Calculated properties

* Sr<sub>2</sub>PtCuN in P4/mmm: DFT-r2SCAN volume 20.5 Å3/atom
* GdNi3 in R-3m: DFT-r2SCAN bulk modulus 139 GPa
* RbTi<sub>4</sub>O<sub>8</sub> in Cm: r2SCAN+U energy above hull (E<sub>hull</sub>) 2 meV atom⁻¹, density 4.29 g/cm^3
* Na<sub>2</sub>LiAg<sub>3</sub>Cl<sub>6</sub> in C2/m: DFT-r2SCAN 4d-projected electron count per Ag site in the occupied bands 9.9, occupied Ag 4d band center relative to the valence band maximum -1.56 eV, 3p-projected electron count per Cl site in the occupied bands 5.7, occupied Cl 3p band center relative to the valence band maximum -2.60 eV